Computed values

Crystal  Symmetry  System  Functional  Lowest optical-branch frequency at the BZ center (negative for an imaginary mode) [cm^-1]
VCo5  Cmmm, orthorhombic  -  MACE-MPA-0 (machine-learned potential)  160.3
In3Ga2P4As  Imm2, orthorhombic  -1.5% biaxial strain parallel to (001)  PBEsol  47.44